Computed values

* C26H10N4S4 in P-1, no. 2: r2SCAN+rVV10 shifted to the HSE06 gap onset of direct absorption at 10 per μm 1.33 eV, efficiency of an ideal solar cell 0.5 μm thick by direct absorption 27.6 %
* YScO2S in P2_1/m, no. 11: DFT-r2SCAN electron mass (at 8° from c) 0.73 m_e, electron mass (at 8° from the normal to the bc plane) 0.99 m_e, electron mass (along b) 1.0 m_e